1. CaMgCo₄S₈ (F4̄3m): PBEsol mixing energy relative to MgCo₂S₄ and CaCo₂S₄ in the Fd3̄m structure 6.303 meV/atom